Calculated properties

1. amorphous SiO2, one HCl molecule, at one cell's lowest site, centred 3.31 Å from the nearest atom of the undisturbed glass, closest contact H to O 2.06 Å, at rest: r²SCAN+rVV10 (remark: a learned potential made the glass) highest harmonic frequency of the guest (host atoms fixed) 2780 cm-1, 2nd highest harmonic normal-mode frequency of the gas species with the glass network fixed 420 cm-1, 3rd highest harmonic eigenfrequency of the guest with the glass immobilised 280 cm-1, 4th largest harmonic wavenumber of the guest species with the host immobilized 70 cm-1, 5th largest harmonic wavenumber of the guest species with the host immobilized 40 cm-1, 6th largest harmonic wavenumber of the guest species with the host immobilized 40 cm-1
2. organosilicate glass (SiCOH) in porous form (methyl:Si = 2:3, cell formula Si27C18O45H54), one Kr atom, TS geometry at one supercell's bottleneck, centred 3.04 Å from the nearest atom of the empty host, with a closest Kr–H contact of 3.08 Å: r²SCAN+rVV10 (remark: the glass is a bond-switching model; what the saddle joins is unconfirmed; a lower path may be missing; the top is approximate, as no saddle converged) highest harmonic frequency of the guest (host atoms fixed) 30 cm-1, 2nd highest harmonic normal-mode frequency of the gas species with the glass network fixed 30 cm-1
3. borophosphosilicate glass (Si28B6P4O75, B:P:Si = 3:2:14), one H2 molecule, at rest in the lowest-energy site of one cell, centered 2.86 Å from the nearest atom of the pristine glass, shortest contact H–B 2.84 Å: r²SCAN+rVV10 (remark: the glass is a bond-switching model) highest harmonic frequency of the guest (host atoms fixed) 4350 cm-1, 2nd highest harmonic normal-mode frequency of the gas species with the glass network fixed 330 cm-1, 3rd highest harmonic eigenfrequency of the guest with the glass immobilised 240 cm-1, 4th largest harmonic wavenumber of the guest species with the host immobilized 150 cm-1
4. a-TiO2, one H2O molecule, at rest in the lowest-energy site of one cell, centered 2.39 Å from the nearest atom of the pristine glass, shortest contact H–O 1.56 Å: r²SCAN+rVV10 (remark: a learned potential made the glass; for the intact gas, which may also react with the glass) 7th largest harmonic wavenumber of the guest species with the host immobilized 360 cm-1, 8th largest harmonic wavenumber of the guest species with the host immobilized 300 cm-1, 9th largest harmonic wavenumber of the guest species with the host immobilized 230 cm-1
5. amorphous SiN:H containing 20 at.% hydrogen (modeled as Si44N62H26), one Xe atom, saddle-point configuration at one model cell's migration bottleneck, inside a ring containing 6 Si, 5 N and 1 H, centre 0.79 Å from the nearest atom of the guest-free glass, minimum guest–host distance 2.36 Å (Xe–H): r²SCAN+rVV10 (remark: the glass is a bond-switching model; bonds of the glass change) highest harmonic frequency of the guest (host atoms fixed) 220 cm-1, 2nd highest harmonic normal-mode frequency of the gas species with the glass network fixed 160 cm-1
6. a-HfSiO4, one Ar atom, at rest in the lowest-energy site of one cell, centered 3.01 Å from the nearest atom of the pristine glass, shortest contact Ar–O 3.07 Å: r²SCAN+rVV10 (remark: a learned potential made the glass) highest harmonic frequency of the guest (host atoms fixed) 100 cm-1, 2nd highest harmonic normal-mode frequency of the gas species with the glass network fixed 90 cm-1, 3rd highest harmonic eigenfrequency of the guest with the glass immobilised 50 cm-1
7. a-Si4O5N2, one CH4 molecule, at rest in the lowest-energy site of one cell, centered 3.24 Å from the nearest atom of the pristine glass, shortest contact H–O 2.46 Å: r²SCAN+rVV10 (remark: a learned potential made the glass) 13th largest harmonic wavenumber of the guest species with the host immobilized 130 cm-1, 14th largest harmonic wavenumber of the guest species with the host immobilized 110 cm-1, 15th largest harmonic wavenumber of the guest species with the host immobilized 80 cm-1
8. organosilicate glass (SiCOH) with one methyl group to each Si (modelled as Si22C22O33H66), one triplet O2 molecule, at one cell's bottleneck, centred 1.83 Å from the nearest atom of the undisturbed glass, closest contact O to H 2.51 Å, at the transition state: r²SCAN+rVV10 (remark: the glass is a bond-switching model; the search can miss sites where the gas takes an electron or reacts; the top is approximate, as no saddle converged) highest harmonic frequency of the guest (host atoms fixed) 1630 cm-1, 2nd highest harmonic normal-mode frequency of the gas species with the glass network fixed 140 cm-1, 3rd highest harmonic eigenfrequency of the guest with the glass immobilised 110 cm-1, 4th largest harmonic wavenumber of the guest species with the host immobilized 80 cm-1, 5th largest harmonic wavenumber of the guest species with the host immobilized 70 cm-1